DFT results

## MgPb2SSe2(100) surface (Imm2, #44), 6.1 Å thick film
PET-MAD-S 1.6 (machine-learned potential) results
surface energy: 0.74 J/m²

## Ta2PtPd4 (C2/m), (100) surface, 8.9 Å film
PBEsol+SOC results
surface energy: 2.39 J/m²

## Sc5Rh6Ga (Immm), (001) surface, 13.3 Å film
GGA-PBEsol results
surface energy: 1.91 J/m²

## FeAsSe (P21/c), (010) surface, 11.6 Å film
HSE results
remark: doubtful: it includes the strain energy of another functional's geometry
surface energy: 1.13 J/m²

## Ti2FePtSb2 (I-42d), (110) surface, 4.3 Å film
HSE results
surface energy: 1.57 J/m²

## RuRh2Pt(110) surface (P4mm, #99), 5.7 Å thick film
GGA-PBEsol results
surface energy: 2.77 J/m²

## Na2CdGeO4(100) surface (I-4, #82), 10.3 Å thick film
MACE-MPA-0 (machine-learned potential) results
surface energy: 0.81 J/m²

## Ga3Al2PSb4(11-20) surface (R3m, #160), 8.5 Å thick film
AM05 results
remark: doubtful: it includes the strain energy of another functional's geometry
surface energy: 0.51 J/m²

## In2O3(001) surface (C2/m, #12), 6.6 Å thick film
r²SCAN results
surface energy: 0.90 J/m²

## MgYAl4(100) surface (Immm, #71), 6.7 Å thick film
r²SCAN+rVV10 results
surface energy: 1.28 J/m²

## Pd2Au3Sn2 (C2/m), (010) surface, 7.0 Å film
GGA-PBEsol results
surface energy: 1.14 J/m²

## InGa3PAs3(010) surface (P1, #1), 8.1 Å thick film
GGA-PBEsol results
surface energy: 0.63 J/m²

## RbIO3 (Pmn21), (100) surface, 12.6 Å film
r²SCAN results
surface energy: 0.24 J/m²

## Pt7Ag4(100) surface (C2/m, #12), 8.9 Å thick film
HISS results
remark: doubtful: it includes the strain energy of another functional's geometry
surface energy: 1.35 J/m²

## Au3Ag4In2 (C2/m), (100) surface, 8.8 Å film
LDA results
remark: doubtful: it includes the strain energy of another functional's geometry
surface energy: 1.40 J/m²

## Ba2AuO4 (I4/mmm), (001) surface, 12.9 Å film
HSE results
remark: doubtful: it includes the strain energy of another functional's geometry
surface energy: 0.49 J/m²

## KMnCl3(001) surface (P21/m, #11), 8.0 Å thick film
MACE-MPA-0 (machine-learned potential) results
remark: not the ground state
surface energy: 0.07 J/m²

## Hf3Te(100) surface (I-4, #82), 11.1 Å thick film
r²SCAN results
surface energy: 1.65 J/m²

## Sc3RuRh2Ga3(10-10) surface (P-62m, #189), 6.3 Å thick film
HSE results
remark: doubtful: it includes the strain energy of another functional's geometry
surface energy: 1.74 J/m²

## Pd2AgCuIn(11-20) surface (R3m, #160), 7.2 Å thick film
HSE results
remark: doubtful: it includes the strain energy of another functional's geometry
surface energy: 0.86 J/m²

## MgHg3ZnTe5 (R3m), (11-20) surface, 4.5 Å film
r²SCAN results
surface energy: 0.17 J/m²

## Ti8Al (I4/mmm), (001) surface, 7.9 Å film
HSE03 results
remark: doubtful: it includes the strain energy of another functional's geometry
surface energy: 1.86 J/m²

## Sc3Pd7(100) surface (C2/m, #12), 21.1 Å thick film
WC results
remark: doubtful: it includes the strain energy of another functional's geometry
surface energy: 1.68 J/m²

## HfTi3Bi2P2(11-20) surface (P3m1, #156), 9.2 Å thick film
HSE results
remark: doubtful: it includes the strain energy of another functional's geometry
surface energy: 1.47 J/m²